Computed values

When In2Bi3SbTe2 (P1) is calculated with DFT-PBEsol, the Bi–neighbour distance averaged over the 6 closest atoms is 3.212 Å.

We ran DFT (LDA) on As1 Ga1 In2 N2 (P3m1) and found that its density of states within about 0.2 eV of the Fermi energy is 0.206 states/eV per atom.

We ran DFT-PBEsol on Hf1 K2 O6 Te1 (Fm$\bar{3}$m) (+2.4% uniaxial strain along [001], other dimensions held) (remark: doubtful: two programs disagree under PBEsol) and found that its static ε$_{r}$ is 20.8.

When Mg1 Pb1 Se2 Te2 Zn2 (Cm) is calculated with hybrid DFT (HSE06), the computed minimum direct energy gap is 2.219 eV and the hole effective mass m$_{h}$* harmonically averaged over directions is 0.885 m0.